Computed values

Compound & System & Functional & Remark & Result \\
\hline
α-cristobalite SiO₂(101) at a hydroxyl coverage of 4.9 nm⁻² (one OH per silanol Si) & reaction O-B(NMe2)2* + H2O → O-B(NMe2)(OH)* + HNMe2 (co-reactant's ligand exchange; following O-H* + B(NMe2)3 → O-B(NMe2)2* + HNMe2; the grafted B is bonded to one O of the surface), simulation box cross-sectional area: 1.63 nm2 & transition-state theory on rev-vdW-DF2//r2SCAN+rVV10 & r2SCAN+rVV10 missed its lab check on barriers; a lower path may exist & log10 surface reaction rate constant (s⁻¹, from the adsorbed state, 300 °C) 5.6; log10 surface reaction rate constant (s⁻¹, from the adsorbed state, 400 °C) 6.5 \\
a-GaZnO (Ga:Zn = 5:1) & O atom (bonded to 3 Ga; 4.00 Å from the defect) at an O vacancy with one H 3.9 Å away (charge +1; as H on metal; the missing O was bonded to 3 Ga; the metals nearest to the vacant site are Ga at 1.8 Å, Ga at 2.1 Å, Ga at 2.4 Å, Ga at 2.9 Å and Ga at 3.2 Å) & r2SCAN & not checked against measurements; a learned potential made the glass; without the cell's charged background, about 0.2 eV higher per unit of positive charge; with the core hole its sign may differ & initial-state contribution to the O 1s binding energy shift from the average over O atoms in the defect-free film -0.15 eV; O 1s binding energy shift in the initial-state approximation, relative to the same atom without the defect 0.06 eV \\
diffusion of the pair of substitutional Cl and a vacancy on Ni sites along the coincidence interface of NiAl(110) with Si-terminated 3C-SiC(111) & matched at 10:14 surface cells, rotated by 10.9°, SiC strained by 1.4% and -0.6% & RPBE & the same calculation in r2SCAN missed its lab check; an idealized interface & segregation energy relative to the same defect in bulk NiAl (negative = favourable) -2.42 eV \\
H-terminated Ge(111) with one H per top-layer Ge atom & etch step (*Ge)GeH2Cl + H(g) → *Ge• + GeH3Cl(g) (H• breaking the last Ge-Ge back bond), periodic surface cell, 1.25 nm² in area & rev-vdW-DF2//r2SCAN+rVV10 & not checked against measurements & adsorption energy before reaction (negative if bound) -0.04 eV; reaction energy ΔE = E(separated products) − E(separated reactants) -1.10 eV; reaction energy with products still adsorbed, relative to the separated reactants -1.36 eV; product desorption energy 0.26 eV \\
hydroxyl-terminated monoclinic HfO₂(-111) with 2.3 terminal and 2.3 bridged OH per nm² & band of the antisymmetric Si-C stretch of CH3 bonded to Si (mixed with the rock of CH3 bonded to Si; 2 modes per cell) at the reacting site after the step O-H* + SiMe3Cl → O-SiMe3* + HCl, computational cell 1.3 nm² in area & r2SCAN+rVV10 & such values missed their lab check in r2SCAN+rVV10; the product may have lower forms & minimum harmonic wavenumber among the band's modes 676 cm⁻¹; harmonic vibrational frequency of the band's highest mode 691 cm⁻¹ \\
free-standing (-111) slab of monoclinic (P21/c) Hf₀.₅Zr₀.₅O₂ with 5 cation layers & alternating Hf/Zr layers, NH substituted for O at 4 site(s) per 44 Å² cell on each side & r2SCAN+rVV10 & not checked against measurements & surface stress σs parallel to the 6.73 Å side of the cell (+ tensile, − compressive) 1.43 N/m; shear surface stress along the 6.73 Å cell edge (absolute value) 0.49 N/m \\
rhombohedral perovskite LaAlO₃ & migration of the Mn interstitial, path: the lowest for long-range travel, charge +2 & PBEsol & rough, as the host's stress is far from linear; a rival form or path lies close; not checked against measurements & migration volume (positive if pressure raises the barrier) 2.4 Å³ \\
a single Zr adatom on Ti(0001) & - & RPBE & the same calculation in r2SCAN+rVV10 missed its lab check on metal adatoms & energy change on adsorbing an isolated atom on the surface (negative if bound) -4.985 eV \\